First-principles data

The reaction HBr(g) → Br(surface) + 1/2 H2(g) on initially bare Pt(111), after adsorbing 5.0 Br per nm² (0.80 nm² cell) was studied in rev-vdW-DF2//r2SCAN+rVV10 (remark: r2SCAN+rVV10 missed its lab check; r2SCAN+rVV10's magnetism here may be an artefact), where its average ΔE of reaction over the coverage range from zero to the present coverage equals -0.96 eV.
A pair made of Mg replacing Hf and N replacing O in monoclinic HfO2 (space group P21/c) (charge +2, spin 1/2, on the O site with 3 Hf at a mean 2.08 Å, about C1 symmetry, nucleus: O with 1 N at 1.31 Å and 2 Hf at 2.15 to 2.44 Å, 1.31 Å from the atom with the most spin) was studied in DD-PBE0 on HSE06 geometries, where its isotropic hyperfine parameter a for ¹⁷O equals -20.1 MHz, its A_dip(¹⁷O) (A∥ = A_iso + 2A_dip) equals -36.6 MHz, its ¹⁷O nuclear quadrupole coupling e²Qq/h equals -11.5 MHz and its Voronoi atomic spin population ρ equals 0.205 electrons.
interstitial O at the asymmetric 35.4° grain boundary (1 -4 1)/(-11 -4 5) (Σ27) in bcc W (site ranked 1 of 88 from the most stable by a learned potential, 0.78 solute atoms per nm²) was studied in RPBE (remark: not checked against measurements), where its segregation energy, E_seg = E(segregated) − E(most stable site in bulk W) equals -2.99 eV.
Within ωB97X-D3(BJ), gaseous LaCl2(SMe)⁻ (doublet, anion of: dichloro(methanethiolato)lanthanum) is found to have an energy of zero-point vibrations of 1.094 eV, a lowest vibrational frequency in the harmonic approximation of 38 1/cm and a highest harmonic frequency of 3147 1/cm.
A Hf atom (in C10H25HfN2O; bonded to O and 2 N, and to 2 O of the surface) of the adsorbed product of the step O-Hf(NEtMe)3* + tBuOH → O-Hf(NEtMe)2(OtBu)* + HNEtMe (earlier: Hf(NEtMe)4 binds at O-H and loses NEtMe as HNEtMe) on low-cristobalite SiO2 (101) facet terminated by single silanols at 4.9/nm² (coverage 0.61 per nm²) was studied in HSE06 ΔSCF on r2SCAN+rVV10 geometries (remark: not checked against measurements; the product may have lower forms; less sure for a transition metal in a compound), where its hafnium 4f7/2 photoemission binding-energy shift ΔEb, referenced to Hf bound to 4 N in tetrakis(ethylmethylamino)hafnium gas equals 1.00 eV.
Within B2GP-PLYP-D3(BJ)//ωB97X-D3(BJ), gaseous TiCl(OEt) (name: chloro(ethoxo)titanium) (remark: not checked against measurements; spin-contaminated) is found to have a vertical EA of 0.72 eV, an adiabatic electron affinity of 0.75 eV and a VDE of the anion of 0.79 eV.
B_Sn point defect in suspended monolayer 1T-SnS2 was studied in dielectric-dependent range-separated hybrid r2SCAN (remark: such values missed their lab check), where its (−1/+1) CTL above the VBM equals 2.17 eV, its (−1/+1) CTL below the CBM equals 1.42 eV and its CTL (+1/-1) w.r.t. vacuum equals -5.86 eV.
An inhibitor layer of benzoic acid (bound by PhCOOH → C7H5O2* + ½ H2) on clean Cu(111) surface (1.48 nm² cell) was studied in optB88-vdW//r2SCAN+rVV10 (remark: r2SCAN+rVV10 missed its lab check on layers' densities and losses), where its mean reaction energy of the molecules added between 0 and 0.7 per nm² equals -0.77 eV, its mean reaction energy of the molecules added between 0.7 and 1.3 per nm² equals -0.98 eV, its mean reaction energy of the molecules added between 1.3 and 2 per nm² equals -1.03 eV, its mean reaction energy of the molecules added between 2 and 2.7 per nm² equals -1.15 eV, its mean reaction energy of the molecules added between 2.7 and 3.4 per nm² equals -1.19 eV and its mean reaction energy of the molecules added between 3.4 and 4 per nm² equals -1.47 eV.